DFT results

At the PBEsol level, ZrN (P63/mmc) (on the lattice of NbN) shows a lowest optical phonon at the zone centre (negative if imaginary) of 220.1 cm⁻¹. At the HSE06@PBE level, trigonal GaYN₂ (P3m1) shows a calculated smallest direct gap of 2.058 eV. According to PET-OMAD-S (machine-learned potential), monoclinic CuBiV₂O₇ (C2) has a lowest optical phonon at the zone centre (negative if imaginary) of 40.62 cm⁻¹. At the PET-OMAD-S (machine-learned potential) level, trigonal HfMoCO (P3m1) shows a lowest optical phonon at the zone centre (negative if imaginary) of 133.3 cm⁻¹. According to SevenNet-0 (machine-learned potential), LiAlPb2O6 (Pmm2) (remark: without LO-TO splitting) has a highest zone-center phonon frequency of 815 cm-1. According to PBE, monoclinic TaTiPd₂Si₄ (Pm) has a shortest distance from Pd to its first shell of neighbours of 2.466 Å and a longest distance from Pd to its first shell of neighbours of 2.686 Å. At the PBEsol level, InGaSb2 (P3m1) (-1% biaxial strain in the (0001) plane) (remark: without LO-TO splitting) shows a highest zone-center phonon frequency of 211 cm-1. At the mBJ level, rhombohedral Cu₂HfWO₆ (R3̄) shows a calculated smallest direct gap of 0.594 eV. According to LDA, orthorhombic MgZnSi₂O₆ (Pmc2₁) (same cell size and shape as MgZnGe₂O₆) has a hole mass (harmonic mean over directions) of 5.001 m_e. At the SevenNet-0 (machine-learned potential) level, HfSn2GeO8 (Cm) shows a volume of 13.4 Å³/atom. At the PBEsol level, tetragonal YSc₂GaN₄ (I4/mmm) (same cell size and shape as YSc₂InN₄) shows a mean distance to the nearest neighbour of 2.266 Å and a mean distance from the Ga site to its 6 nearest neighbours of 2.280 Å. At the PBE+D3(BJ) level, TiSn3S5Se3 (P3m1) (-2.4% uniaxial strain along [1-100]) shows a uniaxial stress, positive in tension of -2.740 GPa. At the r2SCAN level, TiSiO4 (Cmmm) (+1% biaxial strain in the (001) plane) shows a calculated smallest direct gap of 1.488 eV. According to PET-MAD-S 1.6 (machine-learned potential), tetragonal platinum(II) sulfide (PtS) (P4₂/mmc) (under biaxial strain of +0.75% in the (001) plane) has an energy relative to the unstrained cell of 0.882 meV/atom and a mean in-plane stress, positive in tension of 1.011 GPa. At the PBE level, monoclinic Pt₅Ni₃Ge₂Si₆ (Pm) shows a shortest distance from Pt to its first shell of neighbours of 2.398 Å and a longest distance from Pt to its first shell of neighbours of 2.959 Å. According to SCAN, Mo2Ir (Fm-3m) (at 3 GPa) has a density of states within about 0.2 eV of the Fermi level of 0.798 states/eV per atom and a mean Fermi velocity of 4.178 10⁵ m/s.